Task: estimate the r2SCAN with HSE06 band edges result for a hydrogen-on-oxygen substitution in zircon-type ZrSiO4 (remark: the carriers may be the host's own; a further charge may be stable; this method missed its lab check).
Answer: most positive thermodynamically stable charge state 1 e and lowest charge state that is stable -1 e

Q: What does PBEsol ΔSCF on r2SCAN+rVV10 geometries give for an F atom (bonded to Si of the surface) of reacted hexafluorobutadiene (split into C4F5 (on Co and Si) and F (on Si)) on uncovered (111) face of CoSi2 with a terminal silicon–cobalt–silicon trilayer (at a coverage of 0.91/nm²) (remark: its lab check passed, but had no case like this; other products may be lower)?
A: The F 1s core-level binding energy relative to EF (calibrated against one experimental peak) is 684.57 eV.

Task: estimate the r2SCAN+rVV10 result for the reaction Si-H + H2O → Si-OH + H2 of one molecule with one Si-H bond in Si52N56H16 model of Si-rich a-SiN:H with 13% hydrogen content (at one 1.48 Å bond picked as typical, with the attacked Si bonded to 1 H and 3 N, and the leaving H to 1 Si, with the molecule beside it, before it reacts) (remark: the glass is a bond-switching model).
Answer: d(Si–H) between the attacked and leaving atoms 1.47 angstrom, r(Si_attacked–O_molecule) 3.81 angstrom, separation of the migrating hydrogen from the molecule-derived oxygen 0.97 angstrom and r(H···H) between the transferring and leaving atoms 2.62 angstrom

Task: estimate the one-shot HSE06 on r2SCAN+rVV10 orbitals and geometries result for a Pca2_1 Hf0.5Zr0.5O2 (100) slab in vacuum (8 cation layers) (polar axis: c, ordering: alternate Hf/Zr planes, surface substitution: O → 2 F, count on each face: 2 per 26 Å² cell) (remark: not checked against measurements; the k-mesh can miss a band edge).
Answer: bulk-referenced electron affinity (positive polarization face) 4.36 eV and bulk-based EA of the negatively polarized surface 4.55 eV

Task: estimate the r2SCAN + SOC + Boltzmann transport with a constant mean free path result for ε-Cu3Sn [Pmmn, no. 59] (DFT-r2SCAN optimised structure, a0 < c0 < b0) (remark: the same calculation in r2SCAN missed its lab check).
Answer: weak-field ordinary Hall coefficient at 295 K with the magnetic field along the a axis 1.08 ×10⁻¹⁰ m³/C, ordinary low-field Hall coefficient RH for B ∥ b at 295 K (negative for electrons) 1.11 ×10⁻¹⁰ m³/C, ordinary weak-field Hall coefficient at 295 K with the field along the c axis (negative for electron-like carriers) 1.68 ×10⁻¹⁰ m³/C and orientationally averaged weak-field ordinary Hall coefficient at 295 K 1.29 ×10⁻¹⁰ m³/C

Task: estimate the scalar-relativistic r2SCAN result for an isolated pair of neutral He and Zr atoms (lowest electronic state found, spin-unrestricted).
Answer: net number of unpaired electrons at 2.2 Å 4 and net number of unpaired electrons at 2.4 Å 4

Q: What does r2SCAN+rVV10 + transition-state theory with a kT/h prefactor give for oxygen vacancy near the GeO2/Ge(001) interface (2.1 Å into the amorphous GeO2 from interface 1, total charge 0, reaction: Ge-Ge + H2 → Ge-H + H-Ge) (remark: one path at one site in one model; may include a change elsewhere in the stack; not checked against measurements)?
A: The log10(k_forward [s⁻¹]), ZPE included, at 125 °C is -18.9, the log10(k_forward [s⁻¹]), ZPE included, at 400 °C is -5.7, the log10 kr (s⁻¹, ZPE-corrected, T = 125 °C) is -10.8 and the log10 kr (s⁻¹, ZPE-corrected, T = 400 °C) is -0.9.

Q: What does PBE0-D3(BJ)//ωB97X-D3(BJ) (ωB97X-V for some structures) give for the gas-phase silylation MoOCl4 + SiH4 → MoO(SiH3)Cl3 + HCl (remark: not checked against measurements)?
A: The ΔH‡ (298 K, singlet path, vs. separated reactants) is 102.5 kJ mol⁻¹.

Q: What does HSE06 (relaxed in HSE06) give for the N-for-O substitution in amorphous In-Ga oxide with 2 In to every 1 Ga (at an O site with original Ga–O bonds of 1.87 and 1.89 Å and In–O bonds of 2.41 and 2.47 Å, EF at the CBM, referenced to ½N2 and ½O2) (remark: a learned potential made the glass; not checked against measurements, and a related check on crystals missed; one site in one model)?
A: The E^f (q = +1) is 5.79 eV.

Q: What does ωB97M-V//ωB97X-D3(BJ) give for the gas-phase dissociative ionization e⁻ + Ga(allyl)Me2 → Ga(allyl)Me + CH3⁺ + 2 e⁻ (remark: not checked against measurements)?
A: The thermochemical threshold Eth(0 K) is 12.93 eV.

Task: estimate the DFT (r2SCAN) result for antiperovskite Ca3AuN (r2SCAN-optimized geometry).
Answer: ρ₀λ figure of merit in the constant-mean-free-path approximation 20.6 ×10⁻¹⁶ Ω m²

Task: estimate the PBEsol on HSE06 geometries result for Mg on Ga's site with added H (charge 0; 4.3 Å into the amorphous InGaZnO4 from the interface; nearest its centre are O at 1.1 Å, H at 1.5 Å and Mg at 1.5 Å) in a stack of SiO2 on InGaZnO4 (both amorphous, model 2) (remark: atoms' shifts narrowly missed their lab check; one small model of the interface).
Answer: defect-induced initial-state O 1s CLS of a single atom at 3.0 Å from the centre of the defect 0.00 eV, defect-induced initial-state Zn 2p CLS of a single atom at 3.0 Å from the centre of the defect 0.25 eV, initial-state O 1s BE shift due to the defect for the atom with the lower of 2 distinct values 3.2 Å from its center -0.44 eV, defect-induced initial-state O 1s binding-energy shift for one atom 3.2 Å from the defect center (higher-valued of 2 site types at that distance) -0.13 eV, defect-induced initial-state O 1s CLS of a single atom at 3.5 Å from the centre of the defect -0.33 eV and defect-induced initial-state In 3d CLS of a single atom at 3.5 Å from the centre of the defect 0.28 eV